DFT results

AgGa4InS4Se4 (P-42m) by HSE → calculated density 4.574 g/cc, mean nearest-neighbour distance 2.401 Å, a 5.388 Å, cell length c 11.83 Å, average nearest-neighbor distance around In (CN = 4) 2.477 Å, average nearest-neighbor distance around Ga (CN = 4) 2.375 Å
ZrMo5C6 (P4/mmm) by WC → calculated E_gap 0.00 eV
PtN2 (Pa-3) by MS-PBEl → V/N 9.3 A^3/atom
CNTaZr (P6_3mc) by r²SCAN → density of states within about 0.2 eV of the Fermi energy 0.251 states/eV per atom